According to r²SCAN, a neutral C vacancy (site 1 of 4) in MoSi3C4 (P1) (32-atom cell) (remark: doubtful: the cells may differ in a second way, such as a distortion that only some of them made, so their differences needn't come from the stated change) has a density of states within about 0.4 eV of the Fermi level of 0.176 states/eV per atom.
According to r²SCAN, antimony on the aluminum site in manganese aluminum (P4/mmm) (substituted fraction x = 1/16) (remark: doubtful: it includes the strain energy of another functional's geometry) has a substitution energy of 1.4 eV.